Calculated properties

r2SCAN ΔSCF on r2SCAN+rVV10 geometries run on pristine surface of amorphous InGaZnO₄, surface Zn atom (bonded to 3 O, and to N of the adsorbate; 1.1 Å below the adsorbate-free surface's top heavy atom) beside reacted ZrCp(NMe2)3 (split into C9H17N2Zr (on O and Zn) and C2H6N (on Ga)), adsorption density 0.86 nm⁻² (remark: its lab check passed, but had no case like this; one small patch, and a learned potential made the glass; its calibration, in a metal, may not carry over; other products may be lower) finished: core-level Zn 2p3/2 binding energy (from the vacuum level of the adsorbate-free surface, calibrated to one measured line) = 1027.49 eV
PBEsol ΔSCF on r2SCAN+rVV10 geometries run on Mo(110)-(2×1) with 0.5 ML of O in threefold hollow sites, Zn atom (in C2H5Zn; bonded to C, and to 3 Mo of the surface) of reacted ZnEt2 (split into C2H5Zn (on Mo) and C2H5 (on Mo)), adsorption density 0.89 nm⁻² (remark: its lab check passed, but had no case like this; its calibration, in a metal, may not carry over; other products may be lower) finished: core-level Zn 2p3/2 binding energy (from the Fermi level, calibrated to one measured line) = 1021.36 eV
r2SCAN ΔSCF on HSE06 geometries run on amorphous Al₂O₃/amorphous InGaZn₄O₇ heterostructure, mean line of the regular Zn atoms inside the amorphous InGaZn4O7 in a stack (remark: one small model of the interface) finished: core-level Zn 2p3/2 binding energy (from the valence band maximum of amorphous InGaZn4O7, calibrated to one measured line) = 1019.88 eV
PBEsol ΔSCF on r2SCAN+rVV10 geometries run on hydroxyl-terminated wurtzite ZnO(0001) with bridging OH at a surface density of 5.6 nm⁻², Zn atom (in C2H5O3Zn; bonded to O, and to 2 O of the surface) of the adsorbed product of the step O-ZnEt* + O3 → O-Zn(OOOEt)* (earlier: ZnEt2 binds at O-H and loses Et as C2H6), adsorption density 0.92 nm⁻² (remark: its lab check passed, but had no case like this; the slab has an unscreened polarization field; the slab's own field lowers the top's lines by roughly 0.2 eV against the substrate's; its calibration, in a metal, may not carry over; the product may have lower forms) finished: core-level Zn 2p3/2 binding energy (from the vacuum level of the adsorbate-free surface, calibrated to one measured line) = 1024.91 eV